NiGaSi$_{2}$O$_{6}$ (R3, no. 146) | r2SCAN | atomic volume 9.3 Å³ per atom